First-principles data

Crystal & Symmetry & Case & Functional & E_vac − E_CBM [eV] \\
\hline
PdTl2Br2Cl4 & I4/mmm & (100) surface, 10.4 Å film & mTASK & 5.7 \\